HISS run on O vacancy decorated with 2 H atoms near the amorphous Al2O3/amorphous InGaZn4O7 interface, d_int = 2.2 Å (in a-InGaZn4O7, from interface #1) (remark: one site in one model; the passivant doesn't stay bonded at the defect; includes a wider rearrangement of the stack; the same calculation in HSE06 missed its lab check) finished: (+4/+2) charge transition level above the a-InGaZn4O7 VBM = 2.35 eV
TASK run on V_O with added N near the a-HfO2/a-InGaZn4O7 interface, d_int = 0.6 Å (in a-InGaZn4O7, from interface #1) (remark: one site in one model; the glass itself may hold the carrier; its depth differs with its charge; the same calculation in HSE06 missed its lab check) finished: (+2/+1) charge transition level above the a-InGaZn4O7 VBM = 0.48 eV